We ran r2SCAN+rVV10 on TiTeO<sub>5</sub>(010) surface [P2<sub>1</sub>/c] and found that its ionization energy (IE) calculated with a semilocal XC functional is 8.60 eV and its EA (semi-local DFT) is 6.11 eV. When CaMgAl<sub>4</sub>C<sub>4</sub> [P-3m1] is calculated with DFT-r2SCAN, the D<sub>calc</sub> is 3.01 g/cm^3, the energy relative to the most stable decomposition products is 5 meV atom⁻¹ and the atomization energy per atom is 5.13 eV atom⁻¹. When CsSeS<sub>3</sub> [P1] is calculated with r2SCAN+rVV10, the D<sub>calc</sub> is 3.22 g/cm^3 and the atomization energy per atom is 3.04 eV atom⁻¹. We ran DFT-r2SCAN on CaPt<sub>12</sub>Zn<sub>3</sub>(111) surface [Im-3m] (remark: on (111), O next to Ca and Pt, H to Pt) and found that its H<sub>2</sub>O dissociated-state energy with the fragments next to each other (r2SCAN meta-GGA) is -0.68 eV. When Os<sub>2</sub>HfSn [Fm-3m] is calculated with r2SCAN+rVV10, the net magnetic moment μ is 0.00 μ_B/atom. When WSi<sub>2</sub>O<sub>6</sub> [C2/c] is calculated with r2SCAN+U, the largest atomic magnetic moment is 0.87 Bohr magnetons, the magnetic polarization J is 0.00 T and the energy gain of the FM state over the most stable alternative spin configuration is -37 meV per magnetic atom. When LiSbS2 [C2/m] is calculated with r2SCAN+D4, the D<sub>calc</sub> is 3.63 g/cm^3 and the energy relative to the most stable decomposition products is 9 meV atom⁻¹. We ran DFT-r2SCAN on Na<sub>2</sub>GaAlS<sub>4</sub>(110) surface [I-42m] and found that its E<sub>vac</sub> − E<sub>VBM</sub> is 4.53 eV. We ran DFT-r2SCAN on Mn<sub>3</sub>Pd<sub>5</sub>CuPb [C2/m] and found that its largest atomic magnetic moment is 4.15 Bohr magnetons, its magnetic polarization J is 0.00 T, its magnitude of the spin polarisation P at the Fermi energy is 0.00 % and its energy gain of the FM state over the most stable alternative spin configuration is -141 meV per magnetic atom. We ran r2SCAN+rVV10 on Cs2SnGeS4 [P-1] and found that its atomic volume is 33.5 A^3/atom. When WSi2P4 [R3m] is calculated with DFT-r2SCAN, the heat of formation is -0.30 eV atom⁻¹. When YScN2 [R-3m] is calculated with r2SCAN+rVV10, the net magnetic moment μ is 0.00 μ_B/atom. We ran DFT-HSE06 on Sr2ScTaSi2O10 [P-1] and found that its ion-clamped dielectric constant is 3.29, its min ω<sub>opt</sub>(Γ) is 59 cm⁻¹ and its max. Gamma-point phonon frequency (incl. LO/TO splitting) is 1020 cm⁻¹. When ScWO<sub>4</sub>Cl [P4/nmm] is calculated with DFT-r2SCAN, the heat of formation is -2.73 eV atom⁻¹. When the (001) surface of LiSr3AlSb2Se2 [P2/m] is calculated with r2SCAN+rVV10, the surface energy is 0.63 J/m2. When MgBeSi<sub>2</sub>As<sub>4</sub> [I-4] is calculated with DFT-HSE06, the heat of formation is -0.29 eV atom⁻¹.